r2SCAN meta-GGA gives Co5ZnAl4 in P4/mmm a resistivity–mean free path product along the worst axis of 31.3 ×10⁻¹⁶ Ω m². r2SCAN meta-GGA predicts that CaPtAl$_{2}$Si (calcium platinum aluminum silicide) in I4mm, no. 107 has a shortest Pt–Si distance of 2.44 angstrom, a shortest Pt–Al distance of 2.49 angstrom and a shortest Ca–Si distance of 3.09 angstrom. r2SCAN meta-GGA predicts that intermetallic Zr$_{2}$IrGa$_{3}$ in Cm, no. 8 has a shear modulus of 58.8 GPa, an elastic modulus of 155 GPa, a negative ratio of transverse to axial strain of 0.32, a ρ of 9.30 g/cm³, a hydrostatic bulk modulus of 140 GPa and a universal elastic anisotropy index of 0.29. HSE06 hybrid DFT gives CuCo$_{3}$S$_{8}$ (copper cobalt sulfide) in R$\bar{3}$, no. 148 a theoretical spin-resolved band gap (one channel) of 1.99 eV.